We ran GGA-PBEsol on a Pd5Zr3(110) slab in P4/mmm (slab thickness = 7.3 Å) and found that its workfunction is 4.2 eV. When a Ga3Pt2Sc3(10-10) slab in P-62m (slab thickness = 12.2 Å) is calculated with mTASK (remark: doubtful), the workfunction is 2.9 eV. When an InCuAu2(100) slab in I4/mmm (slab thickness = 6.3 Å) is calculated with r²SCAN, the workfunction is 4.5 eV. We ran HSE on an YCa3(110) slab in P4/nmm (slab thickness = 8.0 Å) and found that its workfunction is 2.7 eV. When a Ga2Ag3(0001) slab in R-3 (slab thickness = 10.7 Å) is calculated with HISS, the workfunction is 4.0 eV. We ran mBEEF on a PdCoY4(110) slab in C2/c (slab thickness = 12.7 Å) and found that its workfunction is 3.3 eV. We ran r²SCAN on the (110) surface of Sc4ZrPd5 in P4/mmm (9.1 Å film) and found that its workfunction is 3.6 eV. We ran HISS on an In8Au(100) slab in I4/mmm (slab thickness = 9.8 Å) (remark: doubtful) and found that its workfunction is 3.9 eV. When a NbTi(110) slab in P4/nmm (slab thickness = 6.9 Å) is calculated with r²SCAN, the workfunction is 4.6 eV. When an Al3Cu2NiY3(10-10) slab in P-62m (slab thickness = 6.0 Å) is calculated with HSEsol, the workfunction is 2.8 eV. We ran r2SCAN+SOC on a Mo3ZrC2N2(010) slab in C2/m (slab thickness = 4.4 Å) and found that its workfunction is 4.3 eV. When the (010) surface of HfAu5 in C2/m (7.9 Å film) is calculated with r²SCAN, the workfunction is 4.7 eV.